Simulation summary

RPBE on rescaled rev-vdW-DF2 geometries gives a single Zn_Si defect 3.0 Å beneath the Si-terminated NiSi<sub>2</sub>(111) surface (remark: the same calculation in rev-vdW-DF2 missed its lab check on pure metals) a Zn-for-Si substitution energy vs. solid zinc and silicon of -0.23 eV and a ΔE<sub>seg</sub> (this site minus the equivalent site at 4.6 Å depth) of 0.02 eV.

ωB97M-V//ωB97X-D3(BJ) predicts that the gas-phase dissociation TaF2⁻ → TaF + F⁻ (remark: not checked against measurements; a ground state's spin is unsure) has a dissociation energy at 0 K of 4.56 eV.

r2SCAN predicts that the (30-31) TB in WC-type TaN (remark: not checked against measurements; the cut leaves faces that lie above the crystal's plain ones) has a W<sub>sep</sub> (work of separation) of 3.97 J m⁻².

r2SCAN ΔSCF on r2SCAN+rVV10 geometries gives a Si atom (in Cl3Si; bonded to 3 Cl, and to O of the surface) of reacted SiCl4 (split into Cl3Si (on Hf and O) and Cl (on Hf)) on bare monoclinic HfO2(-111) (coverage 0.76 per nm²) (remark: not checked against measurements; other products may be lower) a Si 2p3/2 CLS relative to Si coordinated to 4 Cl in an isolated SiCl<sub>4</sub> molecule of -1.17 eV, an initial-state contribution to the Si 2p3/2 core-level shift relative to Si bonded to 4 Cl in gas-phase SiCl<sub>4</sub> of -0.12 eV and a Si 2p3/2 final-state shift (screening part only) vs. Si bonded to 4 Cl in SiCl<sub>4</sub>(g) of -1.05 eV.

r2SCAN+rVV10 predicts that a single N adatom on graphene (remark: not checked against measurements) has an E<sub>b</sub> of the adatom relative to the free atom (negative = bound) of -0.412 eV.

PBE0-D3(BJ) predicts that gaseous Ru(Me-amd)3 (Me-amd: N,N'-dimethylacetamidinato) has a min. d(Ru-N) (central atom–ligand) of 2.065 angstrom, a longest ruthenium-nitrogen distance from centre to ligand of 2.069 angstrom, an IAO partial charge of the central Ru atom of 1.01 e and a Bader charge of the central Ru atom of 1.40 e.

rev-vdW-DF2 predicts that the reaction MoHCp2* → MoH(Cp)* + (Cp)* on Mo(321) has a d<sub>TS</sub>(Mo-C), breaking bond of 3.09 angstrom, a magnitude of the TS imaginary frequency with the slab atoms held fixed of 85 1/cm, a q<sub>ads</sub>(TS), net Bader charge of -1.94 e and a ZPE(TS) − ZPE(reactant state) of -0.01 eV.

rev-vdW-DF2 gives the reaction AlH2(Cp)* → AlH2* + (Cp)* on Al/Sc-terminated Al3Sc(111) a d<sub>TS</sub>(Al-C), breaking bond of 2.53 angstrom, a magnitude of the TS imaginary frequency with the slab atoms held fixed of 43 1/cm, a q<sub>ads</sub>(TS), net Bader charge of -0.80 e and a ZPE(TS) − ZPE(reactant state) of -0.02 eV.

r2SCAN predicts that the Si-terminated fluorite CoSi2(111) / 27.8 O atoms per nm² / Si-terminated fluorite CoSi2(111) junction (listed from the bottom up, close-packed rows parallel, the two leads aligned) (remark: an idealized interface; a lower structure may exist) has a Bader charge per area on the O (positive = electron loss) of -46.7 e/nm².

r2SCAN + T-matrix and Boltzmann transport gives C<sub>O</sub> in bixbyite diindium trioxide (space group Ia-3, #206) (1×10²⁰ cm⁻³ defects in the +4 charge state, C displaced on relaxation into an interstitial–vacancy-like pair, without phonon–carrier scattering) (remark: this method missed its lab check on dopants that give free carriers; the defect's scattering is probably a little low; the change in the bonds probably reaches beyond the atoms calculated; rough, as an atom is too loosely held to be harmonic) a reduction in lattice thermal conductivity at 300 K of 36 % and a defect-induced thermal resistivity at 300 K of 42 m K/kW.

rev-vdW-DF2 gives a (210) slab of platinum dialuminide (space group Fm-3m, #225) (outer planes as cut: Pt/Al2/Pt/Al2 at depths of 0.0/0.7/1.3/2.0 Å) (remark: not checked against measurements) a work function φ of 4.53 eV.

transition-state theory on r2SCAN+rVV10 gives the reaction C6H6N* + H2 → aniline + H* at a full inhibitor layer of aniline (bound by aniline + OH* → C6H6N* + H2O; 4.2 per nm²) on Cu<sub>2</sub>O(100) with bridging OH at an areal density of 5.6/nm², standing in for copper's native oxide (in-plane cell area 1.43 nm², pressure of the gas 10 Pa) (remark: this method missed its lab check on layers' densities and losses; a higher saddle may lie on the way; a lower path may exist) a log10(k_−1/s⁻¹) for the reverse step at 250 °C of 2.7 and a decadic logarithm of the reaction probability per incident molecule at 250 °C of -17.1.